First-principles data

compound  space group  theory  heat of formation [eV per atom]
NbKRb2OF5  I4mm  DFT (r2SCAN)  -3.06
C35H27N3O2  C2  r2SCAN+rVV10  -0.02
AuFe4Zr5  P4/mmm  DFT (r2SCAN)  -0.14
Y3Te2Se  C2/m  r2SCAN+rVV10  -1.72
C10H15NO3  P21  r2SCAN+rVV10  -0.30
Y2Mn5Co12  R-3m  DFT (r2SCAN)  -0.05
Rh2MnCr  Cmmm  DFT (r2SCAN)  -0.29
V5Ga  Cmmm  DFT (r2SCAN)  -0.12
C32H28Br2CuN4  P-1  r2SCAN+rVV10  -0.04
IrCs2H4F10  P21/c  DFT (r2SCAN)  -2.09
SrIrCuGe2  I-4m2  DFT (r2SCAN)  -0.48
V3AcO9  C2221  DFT (r2SCAN)  -2.84